Simulation summary

| Formula | Symmetry | Case | Functional | Remark | Result |
|---|---|---|---|---|---|
| tetragonal Hf₂AgLaO₆ | P4/mmm, #123 | at 8 GPa | MACE-MPA-0 (machine-learned potential) | - | V/N 13.3 Å3/atom |
| TaMoSe4 | P-6m2 | +3% biaxial strain in the (0001) plane, other dimensions held | LDA | - | calculated E_gap 0.00 eV |
| orthorhombic AlB₃N₄ | Imm2, #44 | at 1.5 GPa | PBE+D3(BJ) | doubtful | directionally averaged hole effective mass (harmonic mean) 1.113 m_e |
| tetragonal TiZrBa₂O₆ | P4/mmm, #123 | +1.5% biaxial strain in the (001) plane | PBE | doubtful | directionally averaged hole effective mass (harmonic mean) 1.209 m_e |
| GST124 | - | isolated sheet, +1% biaxial strain in its plane | CHGNet 0.3.0 (machine-learned potential) | - | ΔE vs. the undeformed cell 0.480 meV per atom; average in-plane stress σ_2D (+ tensile, − compressive) 0.327 N/m |
| monoclinic zinc metastannate | Cm, #8 | - | rigid-ion Morse (force field) | doubtful: it relaxed to a cell whose proportions differ from the given one's by over 8% | V/N 12.2 Å3/atom |
| hexagonal MnSc₂O₃S | P6̄m2, #187 | - | PBEsol | - | formation energy from the elements -2.39 eV atom⁻¹ |
| cubic indium monosulfide | Fm3̄m, #225 | - | PBE+D3 | - | DOS within ~0.2 eV of E_F 0.495 states/eV per atom; avg. Fermi velocity v_F 7.696 10⁵ m/s; polycrystalline shear modulus in the Voigt-Reuss-Hill approximation 15.34 GPa; Hill Young's modulus E_H 42.44 GPa; elastic constant C11 79.17 GPa; elastic constant C12 51.45 GPa |
| tetragonal VTiO₄ | P4̄2₁m, #113 | -1% uniaxial strain along [001] | PET-OMat-S (machine-learned potential) | - | V/N 10.5 Å3/atom |
| MgZn4Se2Te3 | I-4m2 | on the lattice of MgCd4Se2Te3 | PBEsol | - | ⟨d_NN⟩ 2.710 Å; mean distance between the zinc site and the 4 closest atoms 2.730 Å |
| rhombohedral GeSi₇ | R3m, #160 | -1.5% biaxial strain in the (0001) plane | MACE-MPA-0 (machine-learned potential) | - | V/N 20.3 Å3/atom |
| rhombohedral potassium niobate | - | +1.6% biaxial strain in the (0001) plane | r2SCAN | - | calculated direct gap E_g,dir 3.786 eV |
| triclinic SnGeSi₂O₈ | P1, #1 | -1.2% biaxial strain in the (001) plane | PBEsol | doubtful | directionally averaged hole effective mass (harmonic mean) 3.247 m_e |
| cubic Al₄AsP₃ | P4̄3m, #215 | - | PBEsol | - | cell parameter a 5.527 Å; crystal density 2.712 g cm⁻³; ⟨d_NN⟩ 2.387 Å; shortest bond length from As to its first coordination sphere 2.434 Å; longest As–neighbour distance in the first coordination sphere 2.434 Å |
| orthorhombic SnPbSSe | Amm2, #38 | -3% uniaxial strain along [100], other dimensions held | GLLB-SC | doubtful | directionally averaged hole effective mass (harmonic mean) 0.170 m_e |
| Cd2HgTe3 | I-4m2 | -1.6% biaxial strain in the (001) plane | Stillinger-Weber (force field) | without LO-TO splitting | highest phonon wavenumber at q = 0 (without LO–TO splitting) 202 cm⁻¹ |
| trigonal Ga₃Ag₂ | P3̄m1, #164 | - | r2SCAN | doubtful | DOS within ~0.2 eV of E_F 0.370 states/eV per atom |
| ZrTi2N3 | C2/m | -2.4% biaxial strain in the (010) plane | PBEsol | - | V/N 9.9 Å3/atom |
| monoclinic Co₅Fe | P2/m, #10 | - | PBEsol | - | V/N 10.5 Å3/atom |
| tetragonal Sn₃GeO₈ | I4̄2m, #121 | +1.2% biaxial strain in the (001) plane | PBEsol | - | ΔE vs. the undeformed cell 3.928 meV per atom; average of the two in-plane principal stresses (tension taken as positive) 4.789 GPa |
| Mg4SSeTe2 | Aem2 | - | r2SCAN+rVV10 | - | electron band mass 0.22 m_e |
| hexagonal NbKSe₂ | P6₃/mmc, #194 | -2% biaxial strain in the (0001) plane | r2SCAN | - | calculated E_gap 0.91 eV |
| α-VNaO₂ | - | +1.5% biaxial strain in the (001) plane | SevenNet-l3i5+D3(BJ) (machine-learned potential) | not the ground state | lowest ω_opt(Γ) (< 0 if imaginary) 149.8 cm⁻¹ |
| rutile-type zirconia | - | -1.2% biaxial strain in the (100) plane | PET-OMat-S+D3(BJ) (machine-learned potential) | - | ΔE vs. the undeformed cell 3.169 meV per atom; average of the two in-plane principal stresses (tension taken as positive) -3.406 GPa |